DFT results

a free-standing (101) film of 6 cation layers cut from tetragonal (P42/nmc) ZrO2, indexed on a 3.6 × 3.6 × 5.2 Å cell, with 2 H2O taken up on each face, doped with 2 Al for Zr and 1 O vacancy per 45 Å² cell, dopants in the middle layers
functional: r2SCAN+rVV10
remark: not checked against measurements; the doped film is only metastable
mean effective coordination number of Al: 4.75
mean bond length of Al: 1.878 Å
mean Bader charge of Al: 2.51 e
shortest distance from Al to Al: 3.25 Å
shortest distance from Al to O vacancy: 2.42 Å
mean change in the bond vectors far from the dopants: 0.14 Å